Simulation summary

crystal & system & method & remark & result \\
\hline
Cu_Sc substitutional defect at the coincidence-site interface of Al₃Sc(111) and N-terminated WC-structured TaN(0001) & substituting on the most compressed Sc site, one solute atom per 0.87 nm², matched at 1:4 surface cells, rotated by 0°, TaN strained by -1.6% and -1.6% & r2SCAN meta-GGA & not checked against measurements; an idealized interface, with no sites tried inside the TaN & segregation energy E_seg (zero: solute substituting in bulk Al₃Sc, negative: bound) -0.56 eV \\
Ti replacing Al at the Σ11(113)[1-10] symmetric tilt GB of L1_2-Al₃Sc & one solute atom per 1.11 nm² & GGA-PBEsol & not checked against measurements & lowest segregation energy, referenced to a substitutional site in bulk Al₃Sc (negative values favour segregation) -0.22 eV \\